[r²SCAN] tetragonal Hf4Ta3MoNb4 (#107): heat of formation = 0.1 eV atom⁻¹
[SevenNet-l3i5 (machine-learned potential)] tetragonal NbRu5Al4 (#123): heat of formation = -0.6 eV atom⁻¹
[MACE-MPA-0 (machine-learned potential)] orthorhombic ZrInSn (#63): heat of formation = -0.3 eV atom⁻¹
[PET-OMat-S (machine-learned potential)] CaPt2AlGe (P4/nmm): heat of formation = -0.9 eV atom⁻¹
[SevenNet-0+D3(BJ) (machine-learned potential)] monoclinic LaYBiSc3O9 (#8): heat of formation = -3.2 eV atom⁻¹
[r²SCAN] W3SiO8 (C222): heat of formation = -2.1 eV atom⁻¹
[GGA-PBEsol] monoclinic ScHfAu4 (#12): heat of formation = -0.8 eV atom⁻¹
[PET-MAD-S 1.6 (machine-learned potential)] tetragonal Ti2PdCu2 (#129): heat of formation = -0.3 eV atom⁻¹
[r2SCAN+D4] rhombohedral Ag7In6 (#166): heat of formation = 0.0 eV atom⁻¹
[r2SCAN+rVV10] orthorhombic MgIn2AlSn2 (#72): heat of formation = 0.0 eV atom⁻¹
[MS-B86bl] orthorhombic Nb3GeC (#63): heat of formation = -0.6 eV atom⁻¹
[revTPSS] triclinic SiAsS (#2) (remark: doubtful: it includes the strain energy of another functional's geometry): heat of formation = -0.3 eV atom⁻¹
[PET-OMAD-S (machine-learned potential)] ScZr2Bi (Cmcm): heat of formation = -0.4 eV atom⁻¹
[rVV10] monoclinic Zr3TaSe7Te (#8), atomically thin sheet, thickness 1 layer: heat of formation = -1.0 eV atom⁻¹
[HSE] triclinic Zn12Sb5As3O24 (#1) (remark: doubtful: it includes the strain energy of another functional's geometry): heat of formation = -1.4 eV atom⁻¹
[PET-MAD-S 1.6 (machine-learned potential)] tetragonal Hf2Ti3CN4 (#107): heat of formation = -1.8 eV atom⁻¹
[GGA-PBEsol] In3GaS6 (P1): heat of formation = -0.6 eV atom⁻¹
[SevenNet-l3i5+D3(BJ) (machine-learned potential)] orthorhombic ordered Cd0.2Hg0.8Te (#44): heat of formation = -0.2 eV atom⁻¹
[HSE] trigonal HgSbAs (#156) (remark: doubtful: it includes the strain energy of another functional's geometry): heat of formation = 0.0 eV atom⁻¹
[GGA-PBEsol] monoclinic Pd2GeO6 (#12), atomically thin sheet, thickness 1 layer (remark: doubtful: it includes the strain energy of another functional's geometry): heat of formation = -0.9 eV atom⁻¹
[r²SCAN] trigonal AuPd2InSn2 (#164): heat of formation = -0.3 eV atom⁻¹
[HSE] monoclinic HfNbSe3Te (#6) (remark: doubtful: it includes the strain energy of another functional's geometry): heat of formation = -1.1 eV atom⁻¹
[PET-MAD-S 1.6+D3(BJ) (machine-learned potential)] monoclinic Sb6S4Se2Te3 (#8), atomically thin sheet, thickness 1 layer: heat of formation = -0.2 eV atom⁻¹
[HSE] monoclinic ordered W0.5Mo0.5Si0.5Ge1.5 (#8) (remark: doubtful: it includes the strain energy of another functional's geometry): heat of formation = -0.1 eV atom⁻¹
[vdW-DF2] Cs2CuAuI6 (I4/mmm) (remark: doubtful: it includes the strain energy of another functional's geometry): heat of formation = -1.0 eV atom⁻¹
[GGA-PBEsol] tetragonal Pd2Cu2InSn (#107): heat of formation = -0.3 eV atom⁻¹
[r²SCAN] tetragonal MoAl4 (#87): heat of formation = -0.2 eV atom⁻¹
[PET-OMat-S (machine-learned potential)] hexagonal Hg2NCl (#194): heat of formation = 0.1 eV atom⁻¹
[SevenNet-l3i5 (machine-learned potential)] tetragonal YCu2O4 (#88): heat of formation = -1.7 eV atom⁻¹
[AM05] orthorhombic NiIn2 (#70) (remark: doubtful: it includes the strain energy of another functional's geometry): heat of formation = -0.1 eV atom⁻¹
[r²SCAN] Na2LiCa6N3Te3 (C2/m): heat of formation = -1.2 eV atom⁻¹
[rVV10] monoclinic InGa5Se5S (#8): heat of formation = -0.6 eV atom⁻¹